Computed values

| Crystal | System | Functional | Remark | Result |
|---|---|---|---|---|
| GeSe in the amorphous state | one Ar atom | r2SCAN on r2SCAN+rVV10 geometries | not checked against measurements; a learned potential made the glass | E_sol (most stable site, vs. free gas, < 0 if bound, median of 5 cells) 0.41 eV |
| borosilicate glass with four B to 15 Si (modelled as Si30B8O72) | one N2 molecule | PBE0-D3(BJ) on r2SCAN+rVV10 geometries | not checked against measurements; the glass is a bond-switching model | E_sol (most stable site, vs. free gas, < 0 if bound, median of 5 cells) -0.30 eV |
| Hf₂Si₂O₅N₂ in the amorphous state | one H2O molecule | r2SCAN+rVV10 | not checked against measurements; a learned potential made the glass; for the intact gas, which may also react with the glass | E_sol (most stable site, vs. free gas, < 0 if bound, median of 5 cells) -1.32 eV; ΔE_sol with ZPE (most stable site, relative to the free gas, < 0 if bound, median of 5 cells) -1.20 eV |
| Y₂O₃ in the amorphous state | one N2 molecule | PBE0-D3(BJ) on r2SCAN+rVV10 geometries | not checked against measurements; a learned potential made the glass; in some cells counted from a lower form of the glass | E_sol (most stable site, vs. free gas, < 0 if bound, median of 5 cells) 0.62 eV |
| MgSiO₃ in the amorphous state | one H2O molecule | r2SCAN+rVV10 | not checked against measurements; a learned potential made the glass; for the intact gas, which may also react with the glass | E_sol (most stable site, vs. free gas, < 0 if bound, median of 5 cells) -1.45 eV; ΔE_sol with ZPE (most stable site, relative to the free gas, < 0 if bound, median of 5 cells) -1.32 eV |